DFT results

Crystal  Space group  Theory  Result
Li₂AgP₄O₁₂  P1̄  r2SCAN shifted to the HSE06 gap  theoretical E_onset − E_g 0.03 eV; lowest photon energy with direct absorption coefficient α_dir ≥ 10 μm⁻¹ 2.51 eV; coefficient of direct absorption for 589 nm light 0.00 per μm; ideal solar cell efficiency η (thickness L = 0.5 μm, direct absorption) 3.3 %
Ho₅NiPb₃  P6₃/mcm  r2SCAN  reflection dip wavelength λ_dip 550 nm; reflectance at the dip minimum 44 %
Sr₄MnP₄  P4₂/nmc  r2SCAN+rVV10  net magnetic moment μ 0.3 μ_B/atom
Zr₃CP  Cmcm  r2SCAN  principal component of the electric field gradient at the carbon site -0.45 ×10²¹ V/m²; electric field gradient asymmetry η at the carbon nucleus 0.35; principal component of the electric field gradient at the phosphorus site -2.66 ×10²¹ V/m²; electric field gradient asymmetry η at the phosphorus nucleus 0.23
TaV₃Ru₄  R3̄m  r2SCAN  imaginary part of the interband dielectric function at 3 eV 30; imaginary part of the interband dielectric function at 5 eV 14
Ni₄GaGe₃  Pmc2₁  r2SCAN  mean Ni Bader volume 11.7 Å³; mean Ga Bader volume 13.7 Å³; mean Ge Bader volume 15.2 Å³
C₁₀H₈BrN₃O₂  P1̄  r2SCAN+rVV10  bulk modulus divided by modulus of rigidity 2.31; longitudinal speed of sound 3.30 km s⁻¹; S-wave velocity V_S 1.73 km s⁻¹; average elastic wave velocity v_m 1.93 km s⁻¹; characteristic Debye temperature Θ 265 K; minimum lattice contribution to the thermal conductivity 0.80 W/(m·K)
Cs₂RbCo₂F₇  Imm2  r2SCAN+U  antiferromagnetic transition temperature 67 K; magnetic transition temperature (MFA) 126 K; Curie–Weiss temperature -132 K; spin-wave bandwidth 22 meV; maximum spin wave speed c_max 8.9 km s⁻¹
Rh₆SiB₂  Immm  r2SCAN  unscreened free-electron (Drude) plasma energy 2.80 eV; smallest principal Drude plasma energy ħω_p 2.41 eV; energy of the lowest plasmon mode 20.56 eV; opaque-surface solar absorptance α_sol 37 %; visible transmittance T_vis at a film thickness of 10 nm 17 %; hyperbolic bandwidth 0.00 eV
Rb₃AcBi₂Se₆  C2/m  r2SCAN+rVV10  avg. Bader charge (Rb) 0.79 e; avg. Bader charge (Bi) 1.19 e; avg. Bader charge (Ac) 2.00 e; avg. Bader charge (Se) -1.12 e
Tl₅FeCl₈  F4̄3m  r2SCAN+U+rVV10  modulus of the Fe atomic spin moment with SO coupling 3.88 Bohr magnetons
La2Ag5Zn12  R-3m  r2SCAN  imaginary part of the interband dielectric function at 0.5 eV 133; imaginary part of the interband dielectric function at 0.75 eV 91; imaginary part of the interband dielectric function at 1 eV 55; imaginary part of the interband dielectric function at 1.25 eV 32; imaginary part of the interband dielectric function at 1.5 eV 21; imaginary part of the interband dielectric function at 2 eV 20
Ca₃GaN₃  R3m  r2SCAN shifted to the HSE06 gap  theoretical E_onset − E_g 0.32 eV; lowest photon energy with direct absorption coefficient α_dir ≥ 10 μm⁻¹ 3.69 eV; coefficient of direct absorption for 589 nm light 0.00 per μm; ideal solar cell efficiency η (thickness L = 0.5 μm, direct absorption) 8.1 %
Ni₂PtZn  P4/mmm  r2SCAN  Fermi-level DOS projected onto Ni 3d orbitals (per eV per Ni atom) 0.81; Fermi-level DOS projected onto Pt 5d orbitals (per eV per Pt atom) 0.30; Fermi-level DOS projected onto Zn 3d orbitals (per eV per Zn atom) 0.019
In4Sb3As  P-43m  r2SCAN+rVV10  absolute value of the nuclear quadrupole coupling constant of antimony 45.5 MHz; highest nuclear quadrupole resonance frequency of antimony 13.6 MHz; principal component of the electric field gradient at the arsenic site 0.00 ×10²¹ V/m²
La5Sn3O  I4/mcm  r2SCAN  tin 5p occupation number per atom 3.0; centre of gravity of the occupied Sn 5p states with respect to the Fermi energy -1.68 eV; oxygen 2p occupation number per atom 4.6; centre of gravity of the occupied O 2p states with respect to the Fermi energy -5.32 eV